r2SCAN gives Cl substituting for Ti at the coincidence interface of C54 TiSi2(001) with N-terminated TiN(111) (most stable site, one solute atom per 1.38 nm², matched at 7:19 surface cells, rotated by 4.2°, TiN strained by -3.1% and -3.6%, with a the shortest axis and c the longest) (remark: an idealized interface, with no sites tried inside the TiN) a distance from the Cl solute to the nearest Si atom of 2.16 Å, a distance from the Cl solute to the nearest N atom of 2.84 Å, a Bader partial charge of the Cl impurity atom of -0.86 e and a Cl solute Voronoi volume of 17.5 Å^3.